DFT results

the bands' velocities (r2SCAN, with PBEsol's spin-orbit correction) run on La₂AsTe (No. 166), spin-orbit: if heavy finished: plasma energy in r2SCAN = 3.55 eV
a model fitted to full electron-phonon transport (PBEsol, on bands fitted to HSE06's, with spin-orbit coupling) run on Y4C3 (I-43d), carriers: electrons finished: peak power factor with electrons = 11 μW/(cm K²)
Boltzmann equation in r2SCAN+U run on AlMo(BO₃)₂ (No. 148), temperature: 300 finished: mean width of the phonons, as a share of their frequency, at 300 K by the Boltzmann equation in r2SCAN+U = 0.59 %, share of the lattice thermal conductivity that is tunnelling between modes at 300 K by the Boltzmann equation in r2SCAN+U = 0.85 %
HSE06 run on La2W2O9 (P-1) finished: calculated band gap = 4.5 eV